{"compound": "Hf6Mo3TlIn2", "space_group": "Cmmm", "method": "DFT-r2SCAN", "average distance from Tl to its 14 nearest neighbors [Å]": 3.225}